{"formula": "Na–O–K–Ba–P glass (6.1 at.% Na, 62.5 at.% O, 6.7 at.% K, 3.8 at.% Ba and 20.9 at.% P)", "xc": "r2SCAN+rVV10", "remark": "a learned potential made the glass; this method failed its lab check; its conductivities tend to be low", "harmonic (Allen-Feldman) thermal conductivity at 600 K [W/m-K]": 0.461}
{"formula": "Ta–Pb–O glass (25 at.% Ta, 6.2 at.% Pb and 68.8 at.% O)", "xc": "r2SCAN+rVV10", "remark": "a learned potential made the glass; this method failed its lab check; its conductivities tend to be low", "harmonic (Allen-Feldman) thermal conductivity at 600 K [W/m-K]": 0.681}